First-principles data

## MgSc$_2$YZn$_4$ (R$\bar{3}$m, no. 166)
hybrid DFT (HSE06) results
density of states within about 0.2 eV of the Fermi level: 0.516 states/eV per atom